compound	space group	system	functional	result
Hf$_3$GeO$_8$	Pmm2, #25	under 6 GPa	HSE06@PBE	calculated bandgap energy 3.8 eV
HfZrTi$_2$O$_8$	Amm2, #38	-	MACE-MPA-0 (machine-learned potential)	volume 11 Å³ per atom
monoclinic CaTiCd4Sb4	P2/m	+2.4% uniaxial strain along [010], other dimensions held	DFT-PBE	magnetic moment 0.2 μ_B/atom
ZrReSi	P$\bar{6}$2m, #189	-	DFT-r2SCAN	electronic density of states near the Fermi level (within about 0.2 eV) 0.243 states/eV per atom